DFT results

perovskite SrTiO3 with 1 Hf for Ti in 4 formula units, (001) film at +1% biaxial strain, space group P1, pseudocubic axes a ≤ b by PBEsol on r²SCAN+rVV10 geometries (remark: not checked against measurements; for one orientation of the dopants) -> ⟨Z*_aa⟩ of Ti 6.22 e, average Ti Born charge Z* parallel to b 6.23 e, mean cc component of the Born effective charge tensor of Ti 6.47 e, ⟨Z*_aa⟩ of O -2.93 e, average O Born charge Z* parallel to b -2.94 e, mean cc component of the Born effective charge tensor of O -3.00 e
Ruddlesden-Popper Sr3Ti2O7 with 1 K for Sr and 1 Ta for Ti in 2 formula units, lowest arrangement found, stress-free, space group Amm2, the ideal Ruddlesden-Popper cell's axes a ≤ b by PBEsol on r²SCAN+rVV10 geometries (remark: not checked against measurements) -> ⟨Z*_aa⟩ of Ti 6.87 e, average Ti Born charge Z* parallel to b 6.87 e, mean cc component of the Born effective charge tensor of Ti 5.48 e, ⟨Z*_aa⟩ of Ta 8.01 e, average Ta Born charge Z* parallel to b 8.01 e, mean cc component of the Born effective charge tensor of Ta 6.46 e
Sc-doped rutile TiO₂ with 2 Sc replacing Ti and 1 O vacancy per 8 formula units, lowest-energy ordering sampled, (110) thin film, biaxial misfit strain of +2%, Imm2 structure, undistorted rutile axes labeled so that a ≤ b by PBEsol on r²SCAN+rVV10 geometries (remark: not checked against measurements; for one orientation of the dopants) -> ⟨Z*_aa⟩ of Ti 5.46 e, average Ti Born charge Z* parallel to b 5.46 e, mean cc component of the Born effective charge tensor of Ti 6.26 e, ⟨Z*_aa⟩ of Sc 4.21 e, average Sc Born charge Z* parallel to b 4.21 e, mean cc component of the Born effective charge tensor of Sc 4.91 e
anatase polymorph of TiO₂ doped substitutionally with 1 Lu (for Ti) and interstitially with 1 H per 8 formula units, lowest-energy arrangement identified, unstressed, Cm, a ≤ b in the ideal anatase setting by PBEsol on r²SCAN+rVV10 geometries (remark: not checked against measurements) -> ⟨Z*_aa⟩ of Ti 6.06 e, average Ti Born charge Z* parallel to b 6.31 e, mean cc component of the Born effective charge tensor of Ti 5.47 e, ⟨Z*_aa⟩ of Lu 3.74 e, average Lu Born charge Z* parallel to b 4.19 e, mean cc component of the Born effective charge tensor of Lu 4.13 e
TiO₂ (structure type: anatase), C2/c phase under +3% (112) epitaxial strain, crystallographic axes of ideal anatase chosen so that a ≤ b by PBEsol on r²SCAN+rVV10 geometries (remark: not checked against measurements) -> ⟨Z*_aa⟩ of Ti 6.50 e, average Ti Born charge Z* parallel to b 6.50 e, mean cc component of the Born effective charge tensor of Ti 5.76 e, ⟨Z*_aa⟩ of O -3.25 e, average O Born charge Z* parallel to b -3.25 e, mean cc component of the Born effective charge tensor of O -2.88 e
TiO₂:Si (rutile, 1 Si_Ti in 8 f.u.), pseudomorphic (110) layer on SnO₂, SG P1, ideal rutile axes a ≤ b by PBEsol on r²SCAN+rVV10 geometries (remark: not checked against measurements; for one orientation of the dopants) -> ⟨Z*_aa⟩ of Ti 5.31 e, average Ti Born charge Z* parallel to b 5.18 e, mean cc component of the Born effective charge tensor of Ti 5.83 e, ⟨Z*_aa⟩ of Si 4.37 e, average Si Born charge Z* parallel to b 4.39 e, mean cc component of the Born effective charge tensor of Si 4.20 e
Sr₂TiO₄:Ba (Ruddlesden-Popper structure, 4 Ba in place of Sr per 4 f.u.), lowest arrangement found, stress-free, space group P4/nmm, the ideal Ruddlesden-Popper cell's axes a ≤ b by PBEsol on r²SCAN+rVV10 geometries (remark: not checked against measurements) -> ⟨Z*_aa⟩ of Ti 6.88 e, average Ti Born charge Z* parallel to b 6.88 e, mean cc component of the Born effective charge tensor of Ti 5.07 e, ⟨Z*_aa⟩ of O -2.99 e, average O Born charge Z* parallel to b -2.99 e, mean cc component of the Born effective charge tensor of O -2.66 e
TiO₂:Nd,H (rutile, 1 Nd_Ti + 1 H_i in 8 f.u.), stress-free P1 cell, most stable atomic arrangement found, axes from the ideal rutile unit cell (a ≤ b) by PBEsol on r²SCAN+rVV10 geometries (remark: not checked against measurements; the rutile cell is partly reconstructed) -> ⟨Z*_aa⟩ of Ti 5.39 e, average Ti Born charge Z* parallel to b 5.40 e, mean cc component of the Born effective charge tensor of Ti 6.44 e, ⟨Z*_aa⟩ of Nd 4.32 e, average Nd Born charge Z* parallel to b 4.15 e, mean cc component of the Born effective charge tensor of Nd 5.00 e
Ruddlesden-Popper Sr₂TiO₄ with 2 K_Sr + 2 Ta_Ti in a supercell of 4 formula units, lowest arrangement found, stress-free, space group P4mm, the ideal Ruddlesden-Popper cell's axes a ≤ b by PBEsol on r²SCAN+rVV10 geometries (remark: not checked against measurements) -> ⟨Z*_aa⟩ of Ti 6.79 e, average Ti Born charge Z* parallel to b 6.79 e, mean cc component of the Born effective charge tensor of Ti 4.75 e, ⟨Z*_aa⟩ of Ta 7.80 e, average Ta Born charge Z* parallel to b 7.80 e, mean cc component of the Born effective charge tensor of Ta 5.94 e
rutile TiO2 with 1 La for Ti and 1 F for O in 8 formula units, lowest arrangement found, stress-free, space group P1, the ideal rutile cell's axes a ≤ b by PBEsol on r²SCAN+rVV10 geometries (remark: not checked against measurements; the rutile cell is partly reconstructed) -> ⟨Z*_aa⟩ of Ti 5.18 e, average Ti Born charge Z* parallel to b 5.17 e, mean cc component of the Born effective charge tensor of Ti 6.29 e, ⟨Z*_aa⟩ of La 4.32 e, average La Born charge Z* parallel to b 4.13 e, mean cc component of the Born effective charge tensor of La 5.03 e
(Ta, N) co-doped rutile TiO₂ with 1 Ta replacing Ti and 1 N replacing O in 8 formula units, lowest-energy configuration in the search, zero-stress geometry, symmetry Cm, a ≤ b along the parent rutile axes by PBEsol on r²SCAN+rVV10 geometries (remark: not checked against measurements) -> ⟨Z*_aa⟩ of Ti 6.05 e, average Ti Born charge Z* parallel to b 6.05 e, mean cc component of the Born effective charge tensor of Ti 7.25 e, ⟨Z*_aa⟩ of Ta 7.61 e, average Ta Born charge Z* parallel to b 7.61 e, mean cc component of the Born effective charge tensor of Ta 8.44 e
(110) superlattice composed of the perovskites SrTiO₃ and BaTiO₃, 1 and 3 cation planes in turn, stress-free, space group Pm, pseudocubic axes a ≤ b by PBEsol on r²SCAN+rVV10 geometries (remark: not checked against measurements) -> ⟨Z*_aa⟩ of Ti 6.36 e, average Ti Born charge Z* parallel to b 6.36 e, mean cc component of the Born effective charge tensor of Ti 6.56 e, ⟨Z*_aa⟩ of O -3.04 e, average O Born charge Z* parallel to b -3.04 e, mean cc component of the Born effective charge tensor of O -3.10 e
perovskite SrTiO₃:Ca (4 Ca_Sr per 8 f.u.), one quasi-random cell, (110) film clamped to the lattice of SrRuO3, space group P1, pseudocubic axes a ≤ b by PBEsol on r²SCAN+rVV10 geometries (remark: not checked against measurements; functionals give different space groups; for one orientation of the dopants) -> ⟨Z*_aa⟩ of Ti 6.80 e, average Ti Born charge Z* parallel to b 5.82 e, mean cc component of the Born effective charge tensor of Ti 6.69 e, ⟨Z*_aa⟩ of O -3.11 e, average O Born charge Z* parallel to b -2.80 e, mean cc component of the Born effective charge tensor of O -3.08 e
anatase TiO2 with 4 Y for Ti and 2 O vacancies in 8 formula units, lowest arrangement found, stress-free, space group C2/c, the ideal anatase cell's axes a ≤ b by PBEsol on r²SCAN+rVV10 geometries (remark: not checked against measurements; the anatase cell is probably only metastable; the anatase cell is partly reconstructed) -> ⟨Z*_aa⟩ of Ti 4.14 e, average Ti Born charge Z* parallel to b 4.50 e, mean cc component of the Born effective charge tensor of Ti 4.57 e, ⟨Z*_aa⟩ of Y 4.24 e, average Y Born charge Z* parallel to b 3.94 e, mean cc component of the Born effective charge tensor of Y 4.08 e
anatase-type TiO₂ with 3 Ga on the Ti sublattice and 1 Ga in interstitial positions per 12 formula units, most stable of the configurations tested, unstressed, P1 space group, axes in the ideal anatase setting with a ≤ b by PBEsol on r²SCAN+rVV10 geometries (remark: not checked against measurements) -> ⟨Z*_aa⟩ of Ti 5.84 e, average Ti Born charge Z* parallel to b 5.74 e, mean cc component of the Born effective charge tensor of Ti 5.31 e, ⟨Z*_aa⟩ of Ga 3.70 e, average Ga Born charge Z* parallel to b 3.78 e, mean cc component of the Born effective charge tensor of Ga 3.43 e
(Be, W) co-doped rutile TiO₂ with 1 Be and 1 W on Ti sites in 8 formula units, stress-free P1 cell, most stable atomic arrangement found, axes from the ideal rutile unit cell (a ≤ b) by PBEsol on r²SCAN+rVV10 geometries (remark: not checked against measurements; the rutile cell is partly reconstructed) -> ⟨Z*_aa⟩ of Ti 5.60 e, average Ti Born charge Z* parallel to b 5.73 e, mean cc component of the Born effective charge tensor of Ti 6.37 e, ⟨Z*_aa⟩ of W 8.14 e, average W Born charge Z* parallel to b 8.29 e, mean cc component of the Born effective charge tensor of W 7.02 e
perovskite SrTiO₃:Ba (1 Ba_Sr per 4 f.u.), (001) film clamped to the lattice of SrMoO3, space group Pmm2, pseudocubic axes a ≤ b by PBEsol on r²SCAN+rVV10 geometries (remark: not checked against measurements; for one orientation of the dopants) -> ⟨Z*_aa⟩ of Ti 6.46 e, average Ti Born charge Z* parallel to b 6.46 e, mean cc component of the Born effective charge tensor of Ti 7.15 e, ⟨Z*_aa⟩ of O -3.03 e, average O Born charge Z* parallel to b -3.03 e, mean cc component of the Born effective charge tensor of O -3.25 e
anatase TiO₂ supercell of 8 formula units with 2 Y and 1 Mo substituting for Ti, most stable of the configurations tested, unstressed, P1 space group, axes in the ideal anatase setting with a ≤ b by PBEsol on r²SCAN+rVV10 geometries (remark: not checked against measurements; the anatase cell is partly reconstructed) -> ⟨Z*_aa⟩ of Ti 6.03 e, average Ti Born charge Z* parallel to b 6.03 e, mean cc component of the Born effective charge tensor of Ti 4.69 e, ⟨Z*_aa⟩ of Y 4.33 e, average Y Born charge Z* parallel to b 4.66 e, mean cc component of the Born effective charge tensor of Y 4.55 e
(Al, P) co-doped rutile TiO₂ with 1 Al and 1 P on Ti sites in 16 formula units, stress-free P1 cell, most stable atomic arrangement found, axes from the ideal rutile unit cell (a ≤ b) by PBEsol on r²SCAN+rVV10 geometries (remark: not checked against measurements; the rutile cell can't hold a distortion that may lower it) -> ⟨Z*_aa⟩ of Ti 5.67 e, average Ti Born charge Z* parallel to b 5.74 e, mean cc component of the Born effective charge tensor of Ti 7.03 e, ⟨Z*_aa⟩ of Al 3.66 e, average Al Born charge Z* parallel to b 3.71 e, mean cc component of the Born effective charge tensor of Al 3.68 e
C-substituted anatase TiO₂ (1 C on Ti sites per 8 formula units), stress-free, space group P1, the ideal anatase cell's axes a ≤ b by PBEsol on r²SCAN+rVV10 geometries (remark: not checked against measurements) -> ⟨Z*_aa⟩ of Ti 6.21 e, average Ti Born charge Z* parallel to b 5.53 e, mean cc component of the Born effective charge tensor of Ti 5.30 e, ⟨Z*_aa⟩ of C 1.94 e, average C Born charge Z* parallel to b 2.95 e, mean cc component of the Born effective charge tensor of C 3.08 e
Te-substituted anatase TiO₂ (1 Te on Ti sites per 16 formula units), stress-free, space group C2, the ideal anatase cell's axes a ≤ b by PBEsol on r²SCAN+rVV10 geometries (remark: not checked against measurements; functionals give different space groups) -> ⟨Z*_aa⟩ of Ti 6.58 e, average Ti Born charge Z* parallel to b 6.58 e, mean cc component of the Born effective charge tensor of Ti 5.78 e, ⟨Z*_aa⟩ of Te 6.74 e, average Te Born charge Z* parallel to b 6.74 e, mean cc component of the Born effective charge tensor of Te 6.43 e
rutile TiO2 with 1 Ga for Ti and 1 Ta for Ti in 16 formula units, lowest arrangement found, stress-free, space group Fmmm, the ideal rutile cell's axes a ≤ b by PBEsol on r²SCAN+rVV10 geometries (remark: not checked against measurements) -> ⟨Z*_aa⟩ of Ti 6.18 e, average Ti Born charge Z* parallel to b 6.18 e, mean cc component of the Born effective charge tensor of Ti 7.46 e, ⟨Z*_aa⟩ of Ta 6.93 e, average Ta Born charge Z* parallel to b 6.93 e, mean cc component of the Born effective charge tensor of Ta 8.98 e
anatase TiO2 with 2 Al for Ti and 2 Sb for Ti in 8 formula units, lowest arrangement found, stress-free, space group C2/m, the ideal anatase cell's axes a ≤ b by PBEsol on r²SCAN+rVV10 geometries (remark: not checked against measurements) -> ⟨Z*_aa⟩ of Ti 6.26 e, average Ti Born charge Z* parallel to b 6.32 e, mean cc component of the Born effective charge tensor of Ti 4.60 e, ⟨Z*_aa⟩ of Al 3.27 e, average Al Born charge Z* parallel to b 3.41 e, mean cc component of the Born effective charge tensor of Al 3.56 e
anatase TiO₂ supercell of 8 formula units with 1 N and 1 F substituting for O, lowest arrangement found, stress-free, space group Cmm2, the ideal anatase cell's axes a ≤ b by PBEsol on r²SCAN+rVV10 geometries (remark: not checked against measurements) -> ⟨Z*_aa⟩ of Ti 6.41 e, average Ti Born charge Z* parallel to b 6.22 e, mean cc component of the Born effective charge tensor of Ti 5.61 e, ⟨Z*_aa⟩ of O -3.54 e, average O Born charge Z* parallel to b -2.88 e, mean cc component of the Born effective charge tensor of O -2.84 e
TiO₂:Ge (rutile, 1 Ge_Ti in 16 f.u.), stress-free, space group Fmmm, the ideal rutile cell's axes a ≤ b by PBEsol on r²SCAN+rVV10 geometries (remark: not checked against measurements) -> ⟨Z*_aa⟩ of Ti 6.12 e, average Ti Born charge Z* parallel to b 6.12 e, mean cc component of the Born effective charge tensor of Ti 7.51 e, ⟨Z*_aa⟩ of Ge 5.20 e, average Ge Born charge Z* parallel to b 5.20 e, mean cc component of the Born effective charge tensor of Ge 5.14 e
rutile TiO2 with 1 Zr for Ti in 16 formula units, stress-free, space group Fmmm, the ideal rutile cell's axes a ≤ b by PBEsol on r²SCAN+rVV10 geometries (remark: not checked against measurements; its symmetry isn't settled) -> ⟨Z*_aa⟩ of Ti 6.25 e, average Ti Born charge Z* parallel to b 6.25 e, mean cc component of the Born effective charge tensor of Ti 7.58 e, ⟨Z*_aa⟩ of Zr 6.07 e, average Zr Born charge Z* parallel to b 6.07 e, mean cc component of the Born effective charge tensor of Zr 7.25 e
anatase TiO2 with 1 Mg for Ti and 1 interstitial Mg in 8 formula units, lowest arrangement found, stress-free, space group P1, the ideal anatase cell's axes a ≤ b by PBEsol on r²SCAN+rVV10 geometries (remark: not checked against measurements) -> ⟨Z*_aa⟩ of Ti 6.10 e, average Ti Born charge Z* parallel to b 5.75 e, mean cc component of the Born effective charge tensor of Ti 5.29 e, ⟨Z*_aa⟩ of Mg 2.13 e, average Mg Born charge Z* parallel to b 2.10 e, mean cc component of the Born effective charge tensor of Mg 2.40 e
perovskite SrTiO₃:Zr (1 Zr_Ti per 4 f.u.), stress-free, space group P1, pseudocubic axes a ≤ b ≤ c by PBEsol on r²SCAN+rVV10 geometries (remark: not checked against measurements; its symmetry isn't settled) -> ⟨Z*_aa⟩ of Ti 6.76 e, average Ti Born charge Z* parallel to b 6.75 e, mean cc component of the Born effective charge tensor of Ti 6.20 e, ⟨Z*_aa⟩ of O -3.06 e, average O Born charge Z* parallel to b -3.06 e, mean cc component of the Born effective charge tensor of O -2.97 e
anatase TiO₂ supercell of 8 formula units with 1 In and 1 Sb substituting for Ti, most stable of the configurations tested, unstressed, P1 space group, axes in the ideal anatase setting with a ≤ b by PBEsol on r²SCAN+rVV10 geometries (remark: not checked against measurements) -> ⟨Z*_aa⟩ of Ti 6.09 e, average Ti Born charge Z* parallel to b 6.00 e, mean cc component of the Born effective charge tensor of Ti 5.30 e, ⟨Z*_aa⟩ of In 3.77 e, average In Born charge Z* parallel to b 3.68 e, mean cc component of the Born effective charge tensor of In 3.85 e
perovskite CaTiO₃:Sn (2 Sn_Ti per 8 f.u.), stress-free P21 structure, one SQS configuration, axes of the pseudocubic cell with a ≤ b ≤ c by PBEsol on r²SCAN+rVV10 geometries (remark: not checked against measurements) -> ⟨Z*_aa⟩ of Ti 6.72 e, average Ti Born charge Z* parallel to b 6.45 e, mean cc component of the Born effective charge tensor of Ti 6.31 e, ⟨Z*_aa⟩ of O -2.83 e, average O Born charge Z* parallel to b -2.86 e, mean cc component of the Born effective charge tensor of O -2.82 e
TiO₂:Pb,H (rutile, 1 Pb_Ti + 2 H_i in 8 f.u.), lowest-energy configuration in the search, zero-stress geometry, symmetry Cm, a ≤ b along the parent rutile axes by PBEsol on r²SCAN+rVV10 geometries (remark: not checked against measurements) -> ⟨Z*_aa⟩ of Ti 5.28 e, average Ti Born charge Z* parallel to b 5.65 e, mean cc component of the Born effective charge tensor of Ti 6.20 e, ⟨Z*_aa⟩ of Pb 3.09 e, average Pb Born charge Z* parallel to b 3.52 e, mean cc component of the Born effective charge tensor of Pb 4.15 e
TiO₂:Gd,H (rutile, 1 Gd_Ti + 1 H_i in 8 f.u.), stress-free P1 cell, most stable atomic arrangement found, axes from the ideal rutile unit cell (a ≤ b) by PBEsol on r²SCAN+rVV10 geometries (remark: not checked against measurements) -> ⟨Z*_aa⟩ of Ti 5.56 e, average Ti Born charge Z* parallel to b 5.63 e, mean cc component of the Born effective charge tensor of Ti 6.63 e, ⟨Z*_aa⟩ of Gd 4.30 e, average Gd Born charge Z* parallel to b 4.29 e, mean cc component of the Born effective charge tensor of Gd 5.03 e